DFT results

Within r2SCAN+U, Ba1 Co2 O8 P2 in #148 is found to have an average cobalt spin moment with its induced spin polarisation included of 3 Bohr magnetons.
Within r²SCAN, Y3FeGa3Ge2 in P-62m is found to have an average iron spin moment with its induced spin polarisation included of 1.27 Bohr magnetons.
Within r2SCAN+U, F11 Fe1 Sn2 in #72 is found to have an average iron spin moment with its induced spin polarisation included of 5 Bohr magnetons.
Cr1 F4 In2 in #139 was studied in r²SCAN, where its average chromium spin moment with its induced spin polarisation included equals 3.84 Bohr magnetons.